Task: estimate the HSEsol result for tetragonal BaSrHfZrO6 [P4/nmm] (remark: doubtful: it includes the strain energy of another functional's geometry).
Answer: ΔE relative to the F-43m configuration 0.325 meV per atom